With r2SCAN meta-GGA, we obtain for Ni substituting for W at the Σ7 (321)[-111] symmetric tilt grain boundary in bcc W (GB coverage: 1 Ni/(0.38 nm²), loading: tension along the GB normal, T: 0 K, lateral lattice: fixed, bicrystal: 60 sites, min. width: 5.5 Å, GB spacing: 13 Å, strain reference: clean bicrystal length) (remark: not fully relaxed) a radius of the largest cavity at a strain of 12%, from its centre to the nearest nucleus of 2.7 angstrom and a largest lateral slip between neighbouring atoms (at 12% strain) of 1.5 Å.
Calculations on Zr substituting for Al at the Σ9 (221)[1-10] symmetric tilt grain boundary in CsCl-type NiAl (GB coverage: 1 Zr/(0.25 nm²), loading: tension along the GB normal, T: 0 K, lateral lattice: fixed, bicrystal: 56 sites, min. width: 4.0 Å, GB spacing: 14 Å, strain reference: clean bicrystal length) with r2SCAN meta-GGA (remark: a lower structure of the boundary may exist; not fully relaxed) yield a radius of the largest cavity at a strain of 24%, from its centre to the nearest nucleus of 3.0 angstrom and a largest lateral slip between neighbouring atoms (at 24% strain) of 0.8 Å.
Calculations on Te substituting for Cu at the Σ5 (310)[001] symmetric tilt grain boundary in fcc Cu (one Te atom per 0.20 nm² of boundary, pulled along its normal at 0 K with the lateral lattice held, 40-site bicrystal 3.6 Å across at its narrowest with boundaries 12 Å apart, strain counted from the clean bicrystal's length) with r2SCAN meta-GGA (remark: not fully relaxed) yield a radius of the largest cavity at a strain of 18%, from its centre to the nearest nucleus of 2.6 angstrom and a largest lateral slip between neighbouring atoms (at 18% strain) of 0.6 Å.
With r2SCAN meta-GGA, we obtain for the Σ5 (310)[001] symmetric tilt grain boundary in bcc Mo (pulled along its normal at 0 K with the lateral lattice held, 52-site bicrystal 5.2 Å across at its narrowest with boundaries 13 Å apart, 450 eV cutoff, strain counted from the clean bicrystal's length) (remark: not fully relaxed) a radius of the largest cavity at a strain of 12%, from its centre to the nearest nucleus of 2.9 angstrom and a largest lateral slip between neighbouring atoms (at 12% strain) of 0.8 Å.
With r2SCAN meta-GGA, we obtain for Ga segregated to a substitutional site at the Σ5 (310)[001] STGB in fcc Ag (GB coverage: 1 Ga/(0.27 nm²), loading: tension along the GB normal, T: 0 K, lateral lattice: fixed, bicrystal: 40 sites, min. width: 4.1 Å, GB spacing: 13 Å, strain reference: clean bicrystal length) (remark: not fully relaxed) a radius of the largest cavity at a strain of 15%, from its centre to the nearest nucleus of 3.1 angstrom and a largest lateral slip between neighbouring atoms (at 15% strain) of 1.6 Å.